Calculated properties

monoclinic ZrO2 [P21/c], La on Zr's site next to a vacancy of O, charge 0, spin 1/2, on the O site with 3 Zr at a mean 2.09 Å, about C1 symmetry, nucleus: O with 4 Zr at 2.09 to 2.28 Å, 2.09 Å from the atom with the most spin by r2SCAN on HSE06 geometries (remark: in a test radical the isotropic part was over 25% off the all-electron value) -> ¹⁷O A_iso -7.22 MHz, anisotropic ¹⁷O hyperfine coupling constant b (A∥ = a + 2b) -1.63 MHz
atomic Cl on Si-terminated NbSi2(10-12) with 9.1 Cl per nm² preadsorbed, periodic surface cell of 1.53 square nanometres by optB88-vdW//rev-vdW-DF2 (remark: the same calculation in rev-vdW-DF2 missed its lab check on clean surfaces; the surface itself rearranges; the layer rearranges into a higher form than its reference, and a lower one may exist; the layer has a lower arrangement that the search missed; the search may have missed a lower arrangement of the layer; may include a further rebuilding of the surface) -> chemisorption or physisorption energy (negative if bound) -3.47 eV, adsorption energy penalty vs. the clean surface (positive = weaker binding) 0.21 eV
cubic SrTiO3 [Pm-3m], Au on Sr's site by r²SCAN -> shortest Au–O bond length, q = +3 2.02 angstrom, Au off-site displacement, q = +3 0.65 angstrom, shortest Au–O bond length, q = +2 2.04 angstrom, Au off-site displacement, q = +2 0.90 angstrom, shortest Au–O bond length, q = +1 2.00 angstrom, Au off-site displacement, q = +1 1.39 angstrom
GeSe with an amorphous structure, reaction Ge-Ge + HCl → Ge-Cl + H-Ge of one molecule with one Ge-Ge bond, lowest value found among bonds of this type by rev-vdW-DF2 on r2SCAN+rVV10 geometries (remark: the same calculation in r2SCAN+rVV10 missed its lab check on reaction energies; a learned potential made the glass) -> reaction energy ΔE referenced to the isolated molecule and the bare glass, negative if favorable -0.40 eV
hydroxylated (101) surface of α-cristobalite SiO2, 4.9 OH nm⁻², all single silanols, reaction O-WCl4* + H2O2 → O-WCl3(OOH)* + HCl (co-reactant's ligand exchange; following O-H* + WCl5 → O-WCl4* + HCl; the grafted W is bonded to one O and one OH of the surface), 1.63 nm² simulation cell by HSE06-D3(BJ)//r2SCAN+rVV10 (remark: not checked against measurements) -> E_ads before reaction (negative = bound) -1.21 eV, reaction energy with both reactants and products at infinite separation 0.03 eV, reaction energy from separated reactants to separated products, best site found -0.21 eV, reaction energy ΔE, separated reactants → adsorbed products (before desorption) -0.23 eV, energy needed to release the adsorbed product into the gas phase 0.25 eV
uncovered (110) face of molybdenum, reacted SiH2(NHtBu)2 (split into C8H21N2Si (on Mo) and H (on Mo)), adsorbed at a surface density of 0.65 × 10¹⁴ per cm² by r2SCAN on r2SCAN+rVV10 geometries (remark: other products may be lower) -> Φ_(surface+adsorbate) 3.47 eV
HfO2/SiO2 on s-Si0.75Ge0.25(001) (pseudomorphic to Si), Si atom (bonded to 1 O at 1.69 Å, 1 S at 2.04 Å, 1 Si at 2.31 Å and 1 Ge at 2.32 Å; bonded to the added S; 0.7 Å into the Si0.75Ge0.25 from the Si0.75Ge0.25/SiO2 interface at the channel's upper face) at a Si dangling bond (backed by one Ge, one O and one Si) with added S (charge -1; 0.2 Å into the Si0.75Ge0.25 from the Si0.75Ge0.25/SiO2 interface at the channel's upper face) in a stack by r2SCAN ΔSCF on HSE06 geometries (remark: atoms' shifts narrowly missed their lab check; one small model of the interface; the alloy is an ordered stand-in; the frozen core made Si's shifts 12% too large in test molecules) -> Si 2p CLS vs. the mean BE in the defect-free Si0.75Ge0.25 interior 0.35 eV
amorphous 2:3:1 indium-gallium-zinc oxide, O atom (bonded to 2 In and 1 Ga; 2.74 Å from the defect) at an O vacancy (charge +2; the missing O was bonded to 2 In and 2 Ga; nearest metals Ga at 2.2 Å, In at 2.4 Å, In at 2.5 Å, Ga at 3.0 Å and Ga at 3.3 Å) by r²SCAN (remark: such values missed their lab check; a learned potential made the glass) -> oxygen-17 quadrupolar coupling C_Q 4.79 MHz, EFG asymmetry parameter η 0.83
fcc Cu Σ7(111) twist GB with a solute Mg atom, 1.16 nm² per solute atom by RPBE (remark: the same calculation in r2SCAN missed its lab check) -> energy change on moving the solute from a substitutional site in bulk Cu to the most stable segregation site -0.17 eV
hydroxylated (-111) face of monoclinic-phase HfO2 with singly coordinated OH at 2.3 nm⁻² and bridging OH at 2.3 nm⁻², band of the O-H stretch of hydrogen-bonded OH bonded to two Hf (2 modes per cell) at the reacting site before the step O-H* + MoF6 → O-MoF5* + HF, slab model with a cell area of 1.3 nm² by GGA-PBEsol (remark: not checked against measurements; other bonds also changed, which the equation doesn't show; rough, from few k-points) -> in-plane IR intensity per cell (x + y) 5000 km/mol
rhombohedral Bi2Se3 [R-3m], Cl in an interstitial position by r2SCAN+rVV10 with HSE06 band edges (remark: a lower state may be missing; the guest may have taken a host atom's site; this method missed its lab check) -> lower end of the stable charge-state range -1 e
H_i defect in amorphous In-Ga-Sn-Zn oxide (In:Ga:Sn:Zn = 2:1:1:2), independent structural model 6 with 145 atoms by HSE (remark: a learned potential made the glass; not checked against measurements; the RPA puts such levels lower in energy) -> Ec − E(+1/-1) between the ground-state sites of the two charge states (q = -1: hydride only) -1.20 eV, (+1/-1) charge transition level below the conduction band minimum, between the most stable site of each charge state -0.92 eV